[r2SCAN meta-GGA] GaP (gallium phosphide), Zn–O defect pair (Zn_Ga–O_P), M_tot = 0 μ_B at q = 0, M_tot = 1 μ_B at q = -1 (remark: one charge is never the lowest (negative U)): mass-weighted displacement ΔQ between the charge states (0/-1) = 6.86 amu^½ Å, largest displacement of an atom between the charge states (0/-1) = 0.68 Å